| compound | system | method | remark | Ga 2p3/2 CLS relative to the substrate component [eV] |
|---|---|---|---|---|
| bare non-crystalline InGaZnO4 | surface Ga atom (bonded to 4 O, and to F of the adsorbate; 1.7 Å below the adsorbate-free surface's top heavy atom) beside intact adsorbed XeF2, coverage 0.86 per nm² | PBEsol ΔSCF on r²SCAN+rVV10 geometries | its lab check passed, but had no case like this; one small patch, and a learned potential made the glass; at best metastable, as a reacted form is lower | 0.00 |